Computed values

| Crystal | Space group | Case | Theory | Remark | Result |
|---|---|---|---|---|---|
| Pb$_{5}$SnS$_{6}$ | C2/m | (010)-oriented surface, 12.5 Å thick layer | CHGNet 0.3.0 (machine-learned potential) | - | surface energy 0.17 J/m2 |
| Ca2AsH | P4/nmm | (100) surface, 6.5 Å film | DFT (PBEsol) | - | surface energy 0.74 J/m2 |
| In$_{7}$As$_{5}$Sb$_{2}$ | Cm | F$_\text{i}^{0}$, 42-atom supercell | hybrid DFT (HSE06) | - | calculated gap between filled and empty levels 0.000 eV |
| ordered NaIn$_{0.5}$Ga$_{0.5}$Se$_{2}$ | I$\bar{4}$ | - | PET-OMat-S (machine-learned potential) | without LO-TO splitting | highest zone-center phonon 232 cm-1 |